Calculated properties

Q: What does r²SCAN+rVV10 give for the reaction Hf-N-H* + SiH2Cl2 → Hf-N-SiH2Cl* + HCl (next cycle's ligand exchange; following N-H* + HfCl4 → N-HfCl3* + HCl and then N-HfCl3* + NH3 → N-HfCl2(NH2)* + HCl and then N-HfCl2(NH2)* + NH3 → N-HfCl(NH2)2* + HCl and then N-HfCl(NH2)2* + NH3 → N-Hf(NH2)3* + HCl; the grafted Hf is bonded to one N and two NH2 of the surface) on β-Si3N4(0001), surface coverage 6.0 NH2 nm⁻² and 6.0 NH nm⁻² (surface supercell of 1.50 nm²) (remark: other bonds change too; the saddle covers only part of the step)?
A: The Bader charge of the reacting H atom at the transition state is 0.49 e, the Bader charge of the reacting Si atom at the transition state is 2.92 e and the Bader charge of the reacting Cl atom at the transition state is -0.81 e.

Task: estimate the r²SCAN+rVV10 result for the reaction O-H* + (O)2SiHCl* → (O)3SiH* + HCl (later ligand exchange; following O-H* + SiHCl3 → O-SiHCl2* + HCl and then O-H* + O-SiHCl2* → (O)2SiHCl* + HCl; the grafted Si is bonded to two O of the surface) on amorphous SiO2 with a surface OH concentration of 4.1 per nm² (surface supercell of 1.45 nm²) (remark: one patch of a glass that a learned potential made).
Answer: Bader charge of the reacting H atom at the transition state 0.50 e, Bader charge of the reacting O atom at the transition state -1.59 e, Bader charge of the reacting Si atom at the transition state 3.16 e and Bader charge of the reacting Cl atom at the transition state -0.52 e

Task: estimate the r²SCAN+rVV10 result for the reaction triazole → C2H2N3* + H* (by N-H scission; triazole = 1,2,4-triazole) on pristine Ru(0001) (supercell area of 1.01 nm²).
Answer: Bader charge of the reacting H atom at the transition state 0.21 e

Task: estimate the r²SCAN+rVV10 result for the reaction O-H* + HfBr4 → O-HfBr3* + HBr (first ligand exchange) on hydroxyl-terminated α-Al2O3(0001), 15.3 bridging OH per nm² (surface supercell of 1.37 nm²).
Answer: Bader charge of the reacting H atom at the transition state 0.35 e, Bader charge of the reacting Hf atom at the transition state 2.51 e and Bader charge of the reacting Br atom at the transition state -0.43 e

Q: What does r²SCAN+rVV10 give for the reaction O-H* + SiPh(OMe)3 → O-SiPh(OMe)2* + MeOH (first ligand exchange) on hydroxylated monoclinic HfO2(-111) with 2.3 terminal and 2.3 bridging OH/nm² (surface supercell of 1.31 nm²) (remark: the saddle covers only a later part of the step)?
A: The Bader charge of the reacting H atom at the transition state is 0.63 e and the Bader charge of the reacting Si atom at the transition state is 3.23 e.

Task: estimate the r²SCAN+rVV10 result for the etch step *OH + *OH → *O + H2O(g) (H2O forming from OH and a neighbouring OH; once the site has reacted with 2 HBr) on bare (-111) surface of monoclinic ZrO2 (cell area 1.33 nm²) (remark: the saddle covers only a later part of the step).
Answer: Bader charge of the reacting H atom at the transition state 0.62 e

Q: What does r²SCAN+rVV10 give for the reaction O-H* + Ru(EtCp)2 → O-Ru(EtCp)* + EtCpH (Ru(EtCp)2 = bis(ethylcyclopentadienyl)ruthenium) at a full inhibitor layer of aniline (bound by aniline + OH* → C6H6N* + H2O; 3.6 per nm²), less one molecule per cell, on wurtzite-type CoO(0001) surface with a bridging OH coverage of 5.7 nm⁻² (model of the native oxide of Co) (supercell area of 1.40 nm²) (remark: the reference layer relaxed to a lower form)?
A: The Bader charge of the reacting H atom at the transition state is 0.37 e, the Bader charge of the reacting Ru atom at the transition state is 0.78 e and the Bader charge of the reacting C atom at the transition state is -0.23 e.

Task: estimate the r²SCAN+rVV10 result for the reaction [C2H3O2]H* + HfCl4 → [C2H3O2]HfCl3* + HCl at a full inhibitor layer of acetic acid (bound by AcOH + OH* → C2H3O2* + H2O; 3.9 per nm²) on OH-terminated amorphous Ta2O5 (4.7 OH nm⁻²) (supercell area of 1.27 nm²) (remark: an unconfirmed saddle; one patch of a glass that a learned potential made; the slab has a lower form).
Answer: Bader charge of the reacting H atom at the transition state 0.51 e, Bader charge of the reacting O atom at the transition state -1.26 e, Bader charge of the reacting Hf atom at the transition state 2.56 e and Bader charge of the reacting Cl atom at the transition state -0.53 e

Q: What does r²SCAN+rVV10 give for the reaction O-H* + Mo(cht)(CO)3 → O-Mo(CO)3(cht·H)* (Mo(cht)(CO)3 = tricarbonyl(cycloheptatriene)molybdenum) on TiN(111), with a full layer of O in the places of the next N, and H on one O in three (0.93 nm² cell) (remark: crowded by its periodic images)?
A: The Bader charge of the reacting H atom at the transition state is 0.46 e, the Bader charge of the reacting Mo atom at the transition state is 1.38 e and the Bader charge of the reacting C atom at the transition state is -0.22 e.

Q: What does r²SCAN+rVV10 give for the reaction [C6H5N]H* + Hf(NMe2)4 → [C6H5N]Hf(NMe2)3* + HNMe2 (Hf(NMe2)4 = tetrakis(dimethylamido)hafnium) at a full inhibitor layer of aniline (bound by aniline + OH* → C6H6N* + H2O; 2.7 per nm²) on OH-terminated amorphous TiO2 (4.1 OH nm⁻²) (supercell area of 1.46 nm²) (remark: one patch of a glass that a learned potential made)?
A: The Bader charge of the reacting H atom at the transition state is 0.46 e and the Bader charge of the reacting Hf atom at the transition state is 2.43 e.

Task: estimate the r²SCAN+rVV10 result for the reaction Si-H* + SiMe3(NMe2) → Si-SiMe3* + HNMe2 (ligand exchange on a hydrogen-ended surface) on 4H-SiC(0001), with one H on each top Si atom (surface supercell of 0.98 nm²) (remark: on the hexagonally stacked one of this polytype's two terraces).
Answer: Bader charge of the reacting H atom at the transition state 0.39 e and Bader charge of the reacting N atom at the transition state -1.13 e

Task: estimate the r²SCAN+rVV10 result for the reaction [C4H3N]H* + HfCp(NMe2)3 → [C4H3N]Hf(C5H5)(NMe2)2* + HNMe2 (HfCp(NMe2)3 = (cyclopentadienyl)tris(dimethylamido)hafnium) at a full inhibitor layer of pyrrole (bound by pyrrole → C4H4N* + ½ H2; 4.7 per nm²) on pristine W(110) (supercell area of 1.48 nm²) (remark: an unconfirmed saddle).
Answer: Bader charge of the reacting H atom at the transition state 0.47 e and Bader charge of the reacting Hf atom at the transition state 2.33 e